Computed values

- TaRu2 in Cmmm: r2SCAN meta-GGA ΔH_f -0.27 eV/atom
- tetragonal YTiPt in P4/nmm: HSE06 hybrid DFT ΔH_f -0.97 eV/atom
- trigonal RbRhS2 in P-3m1: vdW-DF-cx ΔH_f -0.98 eV/atom
- monoclinic CsKAuSb in P21/m: rev-vdW-DF2 ΔH_f -0.51 eV/atom
- TiVW in P4/nmm: MACE-MPA-0 (machine-learned potential) ΔH_f 0.00 eV/atom
- monoclinic Hg8S6TeSe in Pm: r2SCAN meta-GGA ΔH_f -0.22 eV/atom
- tetragonal LaScIn in P4/nmm: PET-OMAD-S (machine-learned potential) ΔH_f -0.34 eV/atom
- Ca2Zn2SiGe in P-6m2: DFT (PBEsol) ΔH_f -0.52 eV/atom
- Cu4ZnAl in C2/m: DFT (PBEsol) ΔH_f -0.14 eV/atom
- tetragonal Na2BaSnO4 in I-42m: MACE-MPA-0+D3(BJ) (machine-learned potential) ΔH_f -2.10 eV/atom
- rhombohedral SnGeSSe in R3m: MS0 ΔH_f -0.23 eV/atom
- tetragonal Ga2Te5 in I4/m: DFT (PBEsol) ΔH_f -0.21 eV/atom